DFT results

1. Ag2AlInSe4 (C2, no. 5): r2SCAN mixing enthalpy with respect to I-42d AgInSe2 and I-42d AgAlSe2 0.976 meV/atom